First-principles data

[PBE+SOC] Sn2PbGe3Se6, sheet (remark: doubtful: it includes the strain energy of another functional's geometry): enthalpy of mixing from the two-dimensional end members SnGeSe2 and PbGeSe2 of the same structure type = -0.268 meV per atom